Computed values

a free-standing (101) film of 5 cation layers cut from monoclinic (P21/c) Hf0.5Zr0.5O2, Hf and Zr in alternate planes, bare / r2SCAN+rVV10 (remark: not checked against measurements) / mean Bader charge of the cations in cation layer 1 from the higher-vacuum-level face: 2.57 e / mean Bader charge of the cations in cation layer 2 from the higher-vacuum-level face: 2.64 e / mean Bader charge of the cations in cation layer 3 from the higher-vacuum-level face: 2.66 e / mean Bader charge of the cations in cation layer 4 from the higher-vacuum-level face: 2.65 e / mean Bader charge of the cations in cation layer 5 from the higher-vacuum-level face: 2.56 e
vacuum-separated ZrO₂ (011) slab containing 6 cation planes and constructed from the non-centrosymmetric orthorhombic structure (space group Pca2_1), polar axis ∥ c, H₂O adsorbed on both sides (3 per side per 38 Å² cell), the positive side losing 1 H⁺ per cell to the negative side / r2SCAN+rVV10 (remark: not checked against measurements) / average cation Bader charge in cation layer 1 (counted from the positive polar surface): 2.68 e / average cation Bader charge in cation layer 2 (counted from the positive polar surface): 2.69 e / average cation Bader charge in cation layer 3 (counted from the positive polar surface): 2.68 e / average cation Bader charge in cation layer 4 (counted from the positive polar surface): 2.68 e / average cation Bader charge in cation layer 5 (counted from the positive polar surface): 2.68 e / average cation Bader charge in cation layer 6 (counted from the positive polar surface): 2.67 e
vacuum-separated HfO₂ (101) slab containing 8 cation planes and constructed from the non-centrosymmetric orthorhombic structure (space group Pca2_1), polar axis along c, uptake of 3 HCl per face per 36 Å² cell, face polarity as cut / r2SCAN+rVV10 (remark: not checked against measurements; the film left that phase as it relaxed, and what it became depends on the search) / average cation Bader charge in cation layer 1 (counted from the positive polar surface): 2.61 e / average cation Bader charge in cation layer 2 (counted from the positive polar surface): 2.66 e / average cation Bader charge in cation layer 3 (counted from the positive polar surface): 2.66 e / average cation Bader charge in cation layer 4 (counted from the positive polar surface): 2.66 e / average cation Bader charge in cation layer 5 (counted from the positive polar surface): 2.66 e / average cation Bader charge in cation layer 6 (counted from the positive polar surface): 2.66 e